Computed values

| Crystal | Symmetry | Method | ε′(633 nm) | Imaginary permittivity ε″ at 633 nm |
|---|---|---|---|---|
| Sr2Pd3AlGe4 | P-4m2 | DFT-r2SCAN | -5.6 | 10 |